Computed values

DFT-r2SCAN gives ScNi4Si3 in Cm a ρ of 6.01 g cm⁻³, a decomposition energy ΔEd (compound minus competing phases) of 43 meV/atom, a cohesive energy (E_coh) of 5.25 eV/atom and an electronic DOS g(EF) of 0.44 per eV per atom. DFT-r2SCAN gives Zr5B4 in P-6m2 a ρ of 6.31 g cm⁻³, a decomposition energy ΔEd (compound minus competing phases) of 9 meV/atom, a cohesive energy (E_coh) of 6.61 eV/atom and an electronic DOS g(EF) of 0.33 per eV per atom. DFT-r2SCAN gives rhombohedral Ba4Ir2O12Ti in R-3m a ρ of 7.52 g cm⁻³, a decomposition energy ΔEd (compound minus competing phases) of -5 meV/atom and a cohesive energy (E_coh) of 5.53 eV/atom. DFT-r2SCAN predicts that monoclinic In6Nb3Si in C2/m has a ρ of 7.51 g cm⁻³, a decomposition energy ΔEd (compound minus competing phases) of 64 meV/atom, a cohesive energy (E_coh) of 4.03 eV/atom and an electronic DOS g(EF) of 0.45 per eV per atom. r2SCAN+rVV10 gives monoclinic Fe3Ni3Sb4 in Pm a ρ of 8.42 g cm⁻³, a decomposition energy ΔEd (compound minus competing phases) of 23 meV/atom, a cohesive energy (E_coh) of 4.22 eV/atom and an electronic DOS g(EF) of 0.50 per eV per atom. DFT-r2SCAN predicts that SF2 in P42/mnm has a ρ of 1.70 g cm⁻³, a decomposition energy ΔEd (compound minus competing phases) of 904 meV/atom and a cohesive energy (E_coh) of 2.16 eV/atom. r2SCAN+U gives monoclinic Cu2NiO3 in C2/m a ρ of 6.67 g cm⁻³ and a decomposition energy ΔEd (compound minus competing phases) of 99 meV/atom. r2SCAN+rVV10 predicts that CuInSn2SiN4 in P21/c has a ρ of 6.07 g cm⁻³, a decomposition energy ΔEd (compound minus competing phases) of 135 meV/atom and a cohesive energy (E_coh) of 4.45 eV/atom.